| compound | space group | case | method | remark | result |
|---|---|---|---|---|---|
| monoclinic GaTe | C2/m | - | r2SCAN+rVV10 | - | magnetization M 0.00 μB/atom |
| SrGd2O4 | Pnma | temperature: 300, mass of: Sr, mass: 137.3 | Boltzmann equation in the hybrid HSE06, with Sr's mass set to 137.3 | without scattering by spins | direction-averaged lattice thermal conductivity κ$_{lat}$ at 300 K from the HSE06 phonon BTE with one element's atomic mass altered 2.40 W/mK; phonon thermal conductivity κ$_{ph}$ in the best heat-conducting direction at 300 K from HSE06 Boltzmann transport, with the mass of one atomic species altered 3.85 W/mK; lattice thermal conductivity along the least conductive direction at 300 K (BTE, HSE06, atomic mass of one element changed) 1.60 W/mK; phonon thermal conductivity anisotropy (highest/lowest direction) at 300 K from the Boltzmann equation in HSE06, with mass substitution on one element 2.41; HSE06-BTE mean phonon thermal conductivity κ$_{ph}$ at 300 K with no isotope disorder and the mass of one element substituted 2.41 W/mK; κ$_{lat}$(300 K) along the a axis from the BTE with HSE06 force constants and mass substitution on one element 1.74 W/mK |
| orthorhombic La$_{4}$N$_{3}$F | No. 65 | - | r2SCAN with the coupling to phonons | - | Sommerfeld constant from r2SCAN with any spin-orbit coupling correction included 9.12 mJ/(mol K²) |
| tetragonal Dy$_{2}$Mo$_{3}$O$_{12}$ | No. 113 | - | r2SCANh | without LO-TO splitting | ω$_{max}$(Γ) 1018 1/cm |